{"formula": "bare wurtzite ZnO(10-10)", "case": "ordered monolayer of the thiol C8H18S (R-SH → RS* + H*, R = octyl, H* on a surface anion), molecules packed at 4.47 per nm², 3 to a cell", "xc": "BEEF-vdW on rev-vdW-DF2 geometries", "remark": "not checked against measurements", "average reaction energy per adsorbate (uncoated surface and gas as reference, negative = favourable) [eV]": -2.05}
{"formula": "dissociative electron capture by BCl2(OH) in the gas phase giving BCl2 + OH⁻", "xc": "B2GP-PLYP-D3(BJ)//ωB97X-D3(BJ)", "remark": "not checked against measurements", "thermochemical onset at 0 K [eV]": 4.50}
{"formula": "the reaction SiH3Cl* → SiH3* + Cl* on Si-terminated ZrSi2(021) (axes c < a < b)", "xc": "RPBE//rev-vdW-DF2", "remark": "not checked against measurements", "reaction energy with each species adsorbed separately [eV]": -1.26}
{"formula": "single Co adatom on the Ru(0001) surface alloy with 25 at.% Ni in the outermost layer", "xc": "RPBE", "remark": "the same calculation in r2SCAN+rVV10 missed its lab check on metal adatoms; the added element's arrangement is assumed", "adsorption energy relative to the free atom (negative = bound) [eV]": -3.557}
{"formula": "Rh(110) with one Rh atom 1.2 Å below the surface replaced by Al", "xc": "BEEF-vdW on rescaled rev-vdW-DF2 geometries", "remark": "the same calculation in rev-vdW-DF2 missed its lab check on pure metals; reference state: run without spin, though it may be magnetic", "segregation energy ΔE_seg referenced to a like site 5.2 Å beneath the surface (negative values favour this site) [eV]": -0.18}
{"formula": "monoclinic HfO2(-111) hydroxylated to 2.3 bridged and 2.3 terminal OH groups/nm²", "case": "N atom (in C6H17HfN2; bonded to 2 C and Hf) of the adsorbed product of the step O-Hf(NEtMe)3* → O-HfH(NEtMe)2* + MeN=CHMe (earlier: Hf(NEtMe)4 binds at O-H and loses NEtMe as HNEtMe), coverage 0.76 × 10¹⁴ cm⁻²", "xc": "r2SCAN+rVV10", "remark": "the product may have lower forms", "N–C bond length [Å]": 1.45, "N–Hf bond length [Å]": 2.06, "height relative to the topmost heavy atom of the surface before adsorption [Å]": 2.7}
{"formula": "Ge", "case": "Ag_{Ge} defect, total magnetic moment 1 μB for q = -2 and 0 μB for q = -3", "xc": "hybrid DFT (HSE06)", "remark": "such barriers missed their lab check, and real ones can be far lower", "electron capture barrier E_b (classical, CCD, initial charge state q = -2) [eV]": 0.01, "ΔE_b for e⁻ capture (Marcus), initial charge state -2 [eV]": 0.01, "ΔE_b for h⁺ capture (Marcus), initial charge state -3 [eV]": 1.27}
{"formula": "surface reaction CH3CHNHCH3_ads → CH3CNHCH3_ads + H_ads on NiSi(111), Ni/Si termination", "xc": "harmonic transition-state theory on optB88-vdW//rev-vdW-DF2", "remark": "the same calculation in rev-vdW-DF2 missed its lab check on barriers; the barrier may be too low, as DFT didn't follow the whole path", "log10 k_fwd (s⁻¹) at 200 °C": 3.1, "log10 k_fwd (s⁻¹) at 300 °C": 5.1, "log10 k_fwd (s⁻¹) at 400 °C": 6.5, "log10 of the backward rate constant in site⁻¹ s⁻¹ at 300 °C and unit coverages": 3.5}
{"formula": "SrNi2As2", "sg": "I4/mmm, tetragonal", "case": "r2SCAN-relaxed structure", "xc": "DFT (r2SCAN)", "Sharvin conductance per unit area through the (001) plane [×10¹⁵ S/m²]": 0.415, "Sharvin conductance per unit area through the (100) plane [×10¹⁵ S/m²]": 0.719, "Sharvin conductance per unit area through the (110) plane [×10¹⁵ S/m²]": 0.706, "Sharvin conductance per unit area through the (101) plane [×10¹⁵ S/m²]": 0.693, "Sharvin conductance per unit area through the (111) plane [×10¹⁵ S/m²]": 0.694}
{"formula": "gaseous AlMe2(OH2)⁺", "case": "singlet, cation of: aquadimethylaluminium", "xc": "ωB97X-D3(BJ)", "net atomic charge of aluminum in the Hirshfeld scheme [e]": 0.75, "Hirshfeld charge on each CH3 ligand [e]": -0.07, "Hirshfeld charge on the aqua ligand [e]": 0.40}
{"formula": "gaseous OsO3F", "case": "name: fluorotrioxoosmium", "xc": "ωB97M-V//ωB97X-D3(BJ)", "contribution of oxygen 2p atomic orbitals to the molecular orbital that loses an electron on vertical ionization [%]": 48, "contribution of osmium 5d atomic orbitals to the molecular orbital that loses an electron on vertical ionization [%]": 42, "contribution of fluorine 2p atomic orbitals to the molecular orbital that loses an electron on vertical ionization [%]": 6, "rms radius of the hole orbital for vertical ionization [Å]": 1.4}
{"formula": "bare GaN (11-20) surface", "case": "reaction N2H4(g) → N2H3* + H* (dissociative adsorption; N2H3 goes to the Ga atom and H to the N atom) at two bonded surface atoms (bare Ga and bare N), simulation box cross-sectional area: 1.14 nm2", "xc": "rev-vdW-DF2//r2SCAN+rVV10", "remark": "not checked against measurements", "reactant E_ad (negative for exothermic adsorption) [eV]": -1.98, "energy change on forming the product from the separated reactants [eV]": -1.94}
{"formula": "CH3* + O* → CH2* + OH* on Mo(321)", "xc": "harmonic transition-state theory on optB88-vdW//rev-vdW-DF2", "remark": "the same calculation in rev-vdW-DF2 missed its lab check on barriers", "log10 of the forward rate coefficient in s⁻¹ per surface site at 200 °C, for unit coverages of the reactants": -1.7, "log10 of the forward rate coefficient in s⁻¹ per surface site at 300 °C, for unit coverages of the reactants": 0.9, "log10 of the forward rate coefficient in s⁻¹ per surface site at 400 °C, for unit coverages of the reactants": 2.6, "log10 of the backward rate constant in site⁻¹ s⁻¹ at 300 °C and unit coverages": 7.1}
{"formula": "Ti-site Mo in amorphous Ti42Si8N50", "case": "site average", "xc": "RPBE on r2SCAN geometries", "remark": "not checked against measurements; a learned potential made the glass", "substitution energy relative to bulk Mo and bulk Ti [eV]": 2.20}
{"formula": "organosilicate glass (SiCOH) with CH3/Si = 2/3 (Si27C18O45H54 model)", "case": "reaction Si-O + H2 → Si-H + H-O of one molecule with one Si-O bond, attack at the Si of one SiO4 unit, 1.61 Å bond taken as typical, leaving O shared by 2 Si with a bridging angle of 145°", "xc": "transition-state theory on r2SCAN+rVV10", "remark": "not checked against measurements; the glass is a bond-switching model; no tunnelling or back reaction", "log10 of the frequency factor in s⁻¹ at 900 °C, zero-point term included": 8.9}
{"formula": "zincblende Al0.75Sc0.25N with 6.25% Ge and 2.08% charge-compensating vacancies on the cation sublattice", "case": "σ = 0, single SQS configuration, Al32Sc12Ge3N48", "xc": "DFT-PBEsol", "remark": "not checked against measurements", "a-axis lattice constant [Å]": 4.504}
{"formula": "a-InGaZnO4 model prepared by cooling at 3 K/ps", "case": "O atom (bonded to 2 In and 2 Ga at 1.92 to 2.25 Å), non-defective cell, melt-quench realization 1", "xc": "HSE06 on r2SCAN geometries", "remark": "such values missed their lab check; a learned potential made the glass", "NQCC C_Q for ¹⁷O [MHz]": -1.68}
{"formula": "the reaction Al(CH2CHCH2)Cl* → AlCl* + CH2CHCH2* on Al/Co-terminated CoAl(110)", "xc": "r2SCAN+rVV10//rev-vdW-DF2", "remark": "this method puts whole depositions too far uphill; the slab's lower magnetic state isn't used", "reaction energy with each species adsorbed separately [eV]": -0.21}
{"formula": "AuCd3", "sg": "P63cm, hexagonal", "case": "r2SCAN-relaxed structure", "xc": "DFT (r2SCAN)", "Sharvin conductance per unit area through the (0001) plane [×10¹⁵ S/m²]": 0.413, "Sharvin conductance per unit area through the (10-10) plane [×10¹⁵ S/m²]": 0.474, "Sharvin conductance per unit area through the (11-20) plane [×10¹⁵ S/m²]": 0.488, "Sharvin conductance per unit area through the (10-11) plane [×10¹⁵ S/m²]": 0.474}
{"formula": "amorphous indium gallium oxide with an atomic In:Ga ratio of 3:1", "case": "O atom (bonded to 4 In; 3.51 Å from the defect) at interstitial H (charge -1; as a hydroxyl; nearest metals In at 2.6 Å, In at 2.7 Å, In at 2.8 Å, In at 2.9 Å and In at 3.1 Å)", "xc": "HSE06 on r2SCAN geometries", "remark": "such values missed their lab check; a learned potential made the glass; it may ionize in a larger cell; metals trap two of the electrons, and in HSE06 such forms are almost never as stable as charge +1; the sign means little, as η is near 1", "NQCC C_Q for ¹⁷O [MHz]": -2.20}
{"formula": "reaction [Fe(OH)(H2O)5]⁺ ⇌ [Fe(OH)2(H2O)3] + H2O + H⁺ in aqueous solution", "xc": "ωB97M-V/C-PCM//B3LYP-D4 with no outer waters and a literature proton hydration energy", "remark": "the same calculation in ωB97M-V/SMD missed its lab check", "pKa value at 25 °C": 10.1}
{"formula": "H-passivated Si(001)-(2×1) with +3.0% biaxial in-plane strain", "case": "neutral P atom on Si's site, slab model with a 2.51 nm² lateral cell", "xc": "HSE06-D3(BJ)//r2SCAN+rVV10", "remark": "r2SCAN+rVV10 missed its lab check; its electronic state is in doubt", "segregation energy from layer 9 to the surface layer, negative if favorable [eV]": -0.02, "energy change on moving the atom from the ninth to the second layer [eV]": -0.10, "third-layer segregation energy between the dimer rows, referenced to the ninth layer, negative if favourable [eV]": 0.28, "segregation energy from the ninth to the third atomic layer (under a dimer row), negative if favourable [eV]": -0.28, "segregation energy from layer 9 to layer 4 (between dimer rows), negative if favorable [eV]": 0.15, "fourth-layer segregation energy under a dimer row, referenced to the ninth layer, negative if favourable [eV]": -0.19}
{"formula": "glassy Ga2O3", "case": "O atom (neighbours Ga at 1.82 Å (which has 3 O), Ga at 1.87 Å (5 O), Ga at 1.93 Å (5 O); 6.1 Å from the defect) at an O vacancy holding one H (charge 0; as H on metal; the missing O was bonded to 3 Ga; nearest metals Ga at 1.8 Å, Ga at 1.8 Å, Ga at 1.9 Å, Ga at 3.1 Å and Ga at 3.7 Å)", "xc": "HSE06 on r2SCAN geometries", "remark": "not checked against measurements; a learned potential made the glass; this form is never the stable one in HSE06", "¹⁷O a_iso [MHz]": -59.9, "¹⁷O hyperfine principal value (smallest in magnitude) [MHz]": -49.9, "intermediate-magnitude principal value of the ¹⁷O hyperfine tensor [MHz]": -50.0, "¹⁷O hyperfine tensor eigenvalue of greatest magnitude [MHz]": -79.8}
{"formula": "bcc Ta(110) / bcc Mo(110) junction", "case": "bottom-up layer order, up to 2.4% applied strain, close-packed rows parallel", "xc": "r2SCAN + Landauer transport", "remark": "this method missed its lab check; an idealized interface", "specific resistance [fΩ m²]": 0.685, "mean electron reflectivity seen from the lower Ta [%]": 59.4, "mean probability of electron backscattering into the upper Mo for incidence from that side [%]": 36.9, "areal Landauer conductance [×10¹⁵ S/m²]": 0.7038}